Calculated properties

PBEsol predicts that copper germanide (Cu3Ge) [P6_3/mmc, #194] has a volume of 12 Å³ per atom. r2SCAN predicts that Na2CdSTe [Cm, #8] has a volume of 26 Å³ per atom. PBEsol gives Cd2MgHg2ZnS6 [Cm, #8] (-1% biaxial strain parallel to (001)) a volume of 23 Å³ per atom. LDA predicts that SiPtO4 [I4_1md, #109] has a volume of 9 Å³ per atom.